Calculated properties

a mean-field microkinetic model on r2SCAN+rVV10//rev-vdW-DF2 (worse than guessing on published processes) run on Mo growth on Mo(111) by thermal ALD, half-cycle A: MoCl₅, half-cycle B: B₂H₆, doses: 10 Pa for 2 s then 100 Pa for 10 s, with 5 s purges (remark: this model missed its lab check; saturation is unsure, as dense layers rebuild the surface; no growth of Mo; that may be false, as this functional puts deposition too far uphill) finished: net growth per cycle (GPC) of Mo at 100 °C = 0.00 atoms/nm²